First-principles data

Within hybrid DFT (HSE06), As substituting for Sb in CuSc4C2Sb (No. 187) (1 in 4) is found to have a substitution energy of -0.2 eV.
Os substituting for Ir in IrAs3 (iridium triarsenide) (No. 204) (1 in 8) was studied in PET-OMat-S (machine-learned potential), where its substitution energy equals 0.9 eV.
Within r2SCAN+D3(BJ)-ATM, Br substituting for Cl (site 2 of 2) in AuRb4ICl2 (No. 10) (1 in 8) (remark: doubtful: it includes the strain energy of another functional's geometry) is found to have a substitution energy of 0.2 eV.
Ti substituting for In in In2GeSiO7 (Cm) (1 in 6) was studied in PET-OMat-S (machine-learned potential), where its substitution energy equals -3.4 eV.
Within SG4, Sn substituting for Mo in A15 Mo3Ge (1 in 24) (remark: doubtful: it includes the strain energy of another functional's geometry) is found to have a substitution energy of 2.6 eV.
Within hybrid DFT (HSE06), Cd substituting for Ga in AlGa2In3Sb6 (No. 115) (1 in 4) (remark: doubtful: it includes the strain energy of another functional's geometry) is found to have a substitution energy of 0.8 eV.
Ba substituting for K (site 1 of 2) in PbTa2K3O9 (No. 164) (1 in 6) was studied in r2SCAN+SOC, where its substitution energy equals -4.9 eV.
Cd substituting for Hg in HgNiF6 (No. 148) (1 in 4) was studied in TPSS (remark: doubtful: it includes the strain energy of another functional's geometry), where its substitution energy equals -2.3 eV.
Within hybrid DFT (HSE06), Pb substituting for In (site 3 of 3) in NiIn6 (P4/mmm) (1 in 24) (remark: doubtful: the cells may differ in a second way, such as a distortion that only some of them made, so their differences needn't come from the stated change) is found to have a substitution energy of 0.2 eV.
Within SevenNet-l3i5+D3(BJ) (machine-learned potential), Ga substituting for Al in Al2Ru (No. 70) (1 in 32) is found to have a substitution energy of 0.4 eV.
Al substituting for In (next to 2 As, 1 P and 1 Sb) in ordered InP0.125As0.75Sb0.125 (No. 42) (1 in 16) was studied in r2SCAN+SOC (remark: doubtful: it includes the strain energy of another functional's geometry), where its substitution energy equals -0.4 eV.
Within vdW-DF3-opt1, Cl substituting for Te in skippenite (Bi2Se2Te) (R-3m) (1 in 7) (remark: doubtful: it includes the strain energy of another functional's geometry) is found to have a substitution energy of -0.9 eV.
Si substituting for Sn in Sn2Pd9V (No. 123) (1 in 4) was studied in MACE-MPA-0 (machine-learned potential), where its substitution energy equals 0.6 eV.
Within hybrid DFT (HSE06), Zr substituting for Ti in Al4Ti2Sc (No. 139) (1 in 8) is found to have a substitution energy of 0.2 eV.
Within DFT (PBEsol), Si substituting for Ge (site 3 of 3) in Y2Pt3AlGe4 (P-4m2) (1 in 16) is found to have a substitution energy of -0.4 eV.
Ir substituting for Rh in Nb6MnRh (Pm-3) (1 in 4) was studied in PET-MAD-S 1.6 (machine-learned potential), where its substitution energy equals -0.6 eV.